{"compound": "N on O's site near the interface of amorphous Al2O3 on amorphous InGaZn4O7", "system": "2.2 Å into the amorphous InGaZn4O7 from interface 1, at a site bonded to 4 Zn", "method": "DFT-HSE06", "remark": "one site in one model; this method missed its lab check", "isotropic N-14 hyperfine coupling constant of the atom with the largest spin density, charge state +4 [MHz]": 47.8}
{"compound": "bixbyite In2O3", "space_group": "Ia-3", "system": "Pt on In's site, S6-symmetric In site, charge +2, 1 unpaired electron, no free-carrier scattering, 1e20 defects/cm³", "method": "HSE06 (partly with r²SCAN force constants) + T-matrix and Boltzmann transport", "remark": "the same calculation in r2SCAN missed its lab check on dopants that give free carriers; leaves out scattering by the defect's spin or reorientation", "κ_L (300 K, defect mass perturbation only) [W m-1 K-1]": 11.9}
{"compound": "Rh(hfac)(CO)₂* → Rh(CF₃C(O)CC(CF₃)O)(CO)₂* + H* on Rh(211) with 5.6 NH nm⁻² preadsorbed", "system": "1.78 nm² cell, hfac: hexafluoroacetylacetonate", "method": "harmonic transition-state theory on r²SCAN+rVV10//rev-vdW-DF2", "remark": "the same calculation in rev-vdW-DF2 missed its lab check on clean surfaces' barriers; the slab's lower magnetic state isn't used; may be too fast, as any rise to the separated fragments isn't counted", "log10 of the rate constant of the forward reaction in s⁻¹ at 200 °C": 1.3, "log10 of the rate constant of the forward reaction in s⁻¹ at 300 °C": 3.4, "log10 of the rate constant of the forward reaction in s⁻¹ at 400 °C": 4.9, "log10(reaction probability per collision from the gas) at 300 °C, site blocking by the layer ignored": 0.0}
{"compound": "underdense amorphous InGaZnO₄ of density 5.53 g/cm³", "system": "O atom (bonded to 1 Ga and 2 Zn; 3.48 Å from the defect) at interstitial H (charge +1; as a hydroxyl; nearest metals Ga at 2.3 Å, Zn at 2.4 Å, Zn at 2.5 Å, Zn at 2.5 Å and Ga at 2.9 Å)", "method": "LAK on r²SCAN geometries", "remark": "such values missed their lab check; a learned potential made the glass", "nuclear quadrupole coupling constant C_Q of ¹⁷O [MHz]": 4.86}
{"compound": "otherwise adsorbate-free GaSb(110) surface", "system": "reaction C2H5* + H* → C2H6(g) (recombinative desorption) at two bonded surface atoms (Ga-C2H5 and Sb-H), A = 1.58 nm² per surface cell", "method": "rev-vdW-DF2//r²SCAN+rVV10", "remark": "not checked against measurements", "ΔE_rxn (separated products) [eV]": -0.44, "surface reaction energy excluding product desorption [eV]": -0.65, "ΔE_des of the gaseous product [eV]": 0.20}
{"compound": "amorphous In-Ga-Zn oxide (In:Ga:Zn = 2:1:3)", "system": "O atom (of a hydroxyl; neighbours Zn at 2.05 Å (which has 4 O), In at 2.20 Å (6 O), In at 2.50 Å (6 O); H at 0.970 Å; 0.97 Å from the defect) at interstitial H (charge +1; as a hydroxyl; nearest metals Zn at 2.4 Å, In at 2.5 Å, Zn at 2.7 Å, In at 2.7 Å and Ga at 3.0 Å), 1 eV broadening, energy scale calibrated to ZnO's measured peak", "method": "r²SCAN with half a core hole", "remark": "such values missed their lab check; a learned potential made the glass; includes a lasting rearrangement of the glass", "X-ray absorption onset E_onset at the O K edge (0.25 Mb criterion) [eV]": 533.33, "centre of gravity of the oxygen K-edge X-ray absorption spectrum over 528–548 eV [eV]": 539.70, "E_peak (O K-edge XAS, peak 1 of 3) [eV]": 536.2, "absorption peak position E_peak at the O K edge (peak 2 of 3) [eV]": 537.5, "oxygen K-edge NEXAFS peak position (3rd peak out of 3) [eV]": 539.5}
{"compound": "4H-silicon carbide", "system": "technetium atom occupying a silicon lattice site, 4H, quasi-cubic Si site, q = 0, S = 1/2, approx. C1 symmetry", "method": "PBEsol on HSE06 geometries", "total carbon spin population [electrons]": 0.14, "total silicon spin population [electrons]": 0.13, "total technetium spin population [electrons]": 0.73}
{"compound": "zircon (ZrSiO₄)", "system": "palladium atom occupying a silicon lattice site", "method": "DFT-r2SCAN", "nearest-neighbor Pd-O distance (charge state -4) [angstrom]": 1.99, "Pd off-site displacement, q = -4 [angstrom]": 0.87}
{"compound": "fully NH-covered TiN(111), with NH on the N sites that continue the bulk lattice", "system": "Cl atom (in Cl3Si; bonded to Si; accepting 2 H bonds from N; one of 3 alike) of the adsorbed product of the step N-H* + SiCl4 → N-SiCl3* + HCl, at a coverage of 1.08/nm²", "method": "r²SCAN on r²SCAN+rVV10 geometries", "remark": "an idealized termination; the product may have lower forms", "Bader effective charge of chlorine in the ground state [e]": -0.75, "QTAIM charge of Cl in the presence of the core hole, including the hole's charge [e]": -0.09, "screening electrons gained by the adsorbate with the core hole (Bader count, which overstates charge transfer)": 0.52}
{"compound": "AcBbA BcCaB → AcBbA CaAbC slide of an α-In₂Se₃-type In₂Te₃ bilayer, upper layer fourfold side down, lower fourfold side up", "system": "stacking written from the bottom layer up, anion sites capitalized", "method": "rev-vdW-DF2", "remark": "not checked against measurements; a layer's own planes slip at some shifts, so it may keep its form only by symmetry; sensitive to the choice of valence shells", "shear domain-wall energy per unit length in the FK model [eV/nm]": 0.610, "tensile domain-wall energy per unit length in the FK model [eV/nm]": 1.127, "Frenkel–Kontorova soliton width for a tensile wall [nm]": 5.73}
{"compound": "SiH₂Cl₂ on GaN(101̄0) with each top-layer Ga capped by one F and each top-layer N by one H", "system": "molecular adsorption, coverage 1.01 nm⁻²", "method": "RPBE-D3//r²SCAN+rVV10", "remark": "not checked against measurements; at best metastable, as a reacted form is lower in r2SCAN+rVV10", "adsorption energy, defined as E(adsorbate/surface) − E(surface) − E(free adsorbate) [eV]": -0.47}
{"compound": "reaction of adsorbed HI with adsorbed O to give adsorbed OH and adsorbed I on the (0001) surface of Ti₅Si₃ terminated by both Si and Ti", "method": "rev-vdW-DF2", "remark": "not checked against measurements; the program warned about an electronic state; an adsorbed atom has sunk below the surface", "ΔE_rxn (species adsorbed separately) [eV]": -0.98}